Compound & Space group & Case & Method & Result & measured \\
\hline
WMoTe$_4$ & P$\bar{3}$m1, trigonal & uniaxial [0001] strain of +1% & rev-vdW-DF2 & computed band gap 0.7 eV & - \\
Mg$_2$CuO$_3$ & Immm, orthorhombic & - & MACE-MPA-0 (machine-learned potential) & lowest optical phonon at the zone centre (negative if imaginary) -188.1 cm⁻¹ & - \\
vacancy-ordered double perovskite cesium hexachlorotellurate & - & biaxially strained by -1% in the (001) plane & HSE06@PBE & computed smallest direct gap 3.633 eV & - \\
Al$_5$P$_3$As$_2$ & I$\bar{4}$m2, tetragonal & biaxially strained by -1.5% in the (110) plane & GGA-PBEsol & lowest optical phonon at the zone centre (negative if imaginary) 78.07 cm⁻¹; mean electronic relative permittivity 8.732; long-wavelength refractive index (mean over directions) 2.955 & - \\
TiTaSi$_2$ & P$\bar{6}$m2, hexagonal & - & GGA-PBE & density of states within about 0.2 eV of the Fermi level 0.456 states/eV per atom; mean Fermi velocity 6.221 10⁵ m/s & - \\
LaFe2CoSi2 & P6/mmm & - & GGA-PBE & formation energy -0.4 eV/atom & - \\
Ga$_3$Al$_3$AsP$_5$ & P1, triclinic & under 1 GPa pressure & DFT-LDA & hole mass (harmonic mean over directions) 0.261 m_e & - \\
ZrSSe & - & sheet & GGA-PBE & ionization potential 5.8 eV & - \\
fcc copper & - & under 12 GPa pressure & DFT-LDA & density of states within about 0.2 eV of the Fermi level 0.277 states/eV per atom; mean Fermi velocity 11.36 10⁵ m/s; Drude plasma energy (mean over directions) 9.549 eV; resistivity times mean free path, ρλ (mean over directions) 6.164 10⁻¹⁶ Ω m² & Cu (Fm-3m) at ambient pressure: plasma energy 8.7 eV (Drude fit with constant interband permittivity) \\
Mg$_3$SeTe$_2$ & P$\bar{3}$m1, trigonal & - & GGA-PBEsol & electron effective mass 0.23 m_e & - \\
K2Hf2O5 & Pnna & - & PET-MAD-S 1.6 (machine-learned potential) & volume 15 Å³/atom & - \\
MoNbSe$_4$ & P$\bar{6}$m2, hexagonal & - & optB88-vdW & computed band gap 0.0 eV & - \\